First-principles data

## BaAgF4 (I4/mcm)
DFT (r2SCAN) results
vibrational free energy (50 K): 36 meV/atom
vibrational free energy (100 K): 32 meV/atom
vibrational free energy (200 K): 13 meV/atom
vibrational free energy (298 K): -16 meV/atom
vibrational free energy (600 K): -147 meV/atom
vibrational free energy (1000 K): -380 meV/atom

## MgMn3Se4 (Pmn21)
r²SCAN+rVV10 results
vibrational free energy (50 K): 29 meV/atom
vibrational free energy (100 K): 24 meV/atom
vibrational free energy (200 K): 2 meV/atom
vibrational free energy (298 K): -31 meV/atom
vibrational free energy (600 K): -174 meV/atom
vibrational free energy (1000 K): -423 meV/atom

## Sr6Cr9O2S22 (R-3)
DFT (r2SCAN) results
vibrational free energy (50 K): 40 meV/atom
vibrational free energy (100 K): 36 meV/atom
vibrational free energy (200 K): 20 meV/atom
vibrational free energy (298 K): -6 meV/atom
vibrational free energy (600 K): -128 meV/atom
vibrational free energy (1000 K): -347 meV/atom

## BaGdAgS3 (Cmcm)
r²SCAN+rVV10 results
vibrational free energy (50 K): 28 meV/atom
vibrational free energy (100 K): 23 meV/atom
vibrational free energy (200 K): 2 meV/atom
vibrational free energy (298 K): -31 meV/atom
vibrational free energy (600 K): -175 meV/atom
vibrational free energy (1000 K): -424 meV/atom

## Ag2WS4 (P-42m)
r²SCAN+rVV10 results
vibrational free energy (50 K): 36 meV/atom
vibrational free energy (100 K): 30 meV/atom
vibrational free energy (200 K): 8 meV/atom
vibrational free energy (298 K): -24 meV/atom
vibrational free energy (600 K): -162 meV/atom
vibrational free energy (1000 K): -405 meV/atom

## K4Na2SbAs (P-6m2)
r²SCAN+rVV10 results
vibrational free energy (50 K): 19 meV/atom
vibrational free energy (100 K): 12 meV/atom
vibrational free energy (200 K): -16 meV/atom
vibrational free energy (298 K): -56 meV/atom
vibrational free energy (600 K): -224 meV/atom
vibrational free energy (1000 K): -505 meV/atom

## GeTa2O6 (Cc)
DFT (r2SCAN) results
vibrational free energy (50 K): 66 meV/atom
vibrational free energy (100 K): 64 meV/atom
vibrational free energy (200 K): 55 meV/atom
vibrational free energy (298 K): 37 meV/atom
vibrational free energy (600 K): -51 meV/atom
vibrational free energy (1000 K): -225 meV/atom

## ordered ZnSn0.5Si0.5As2 (I-4)
DFT (r2SCAN) results
vibrational free energy (50 K): 34 meV/atom
vibrational free energy (100 K): 30 meV/atom
vibrational free energy (200 K): 11 meV/atom
vibrational free energy (298 K): -18 meV/atom
vibrational free energy (600 K): -149 meV/atom
vibrational free energy (1000 K): -383 meV/atom